* indium gallium zinc oxide InGaZnO4 (P2/m), platinum on the gallium site, Ga and Zn ordered in rows, charge 0, spin 1/2, about Cs symmetry, nucleus: O with 2 Ga at 1.88 to 2.15 Å and 2 Zn at 1.99 Å, 3.61 Å from the atom with the most spin: HSE06 (remark: the sign means little, as η is near 1) ¹⁷O quadrupole coupling constant -2.54 MHz, asymmetry parameter of the electric-field-gradient (EFG) tensor 0.90
* Σ25 (430)[001] symmetric tilt grain boundary in fluorite CoSi2: r2SCAN + Landauer transport (remark: this method missed its lab check on pure metals' clean boundaries; a lower structure may exist; may depend on the cell's size; its magnetic state is unsure) spin-up resistance-area product 2.80 fΩ m², spin-down channel area-specific resistance 2.82 fΩ m²
* iridium silicide IrSi (Pnma), randomly distributed O interstitials, N_defects/N_sites = 12.0/100: PBEsol (remark: a cell changed shape, which a film might not allow) g(EF), electronic density of states per atom at the Fermi level 0.26 states/(eV atom)
* gas-phase dissociative electron attachment e⁻ + Ta(O)H(OiPr)2 → TaO(OiPr)2⁻ + H: B2GP-PLYP-D3(BJ)//ωB97X-D3(BJ) (remark: not checked against measurements) minimum energy thermochemically required for the reaction at 0 K 2.47 eV